Computed values

rVV10 run on Kr (Im-3m) (remark: doubtful: two programs disagree under rVV10) finished: V/N = 43 Å³ per atom